Crystal	Symmetry	Theory	Remark	Result
Mg2CoIrSn2 intermetallic	P-4m2	vdW-DF-cx+SOC	doubtful: it includes the strain energy of another functional's geometry	energy relative to the composition-weighted average of MgCoSn and MgIrSn in their P4/nmm forms 3.876 meV/atom
Mg4Co3IrSn4 intermetallic	I-42m	GGA-PBEsol	-	energy relative to the composition-weighted average of MgCoSn and MgIrSn in their P4/nmm forms 3.267 meV/atom; Poisson's ratio ν_H in the Hill approximation 0.356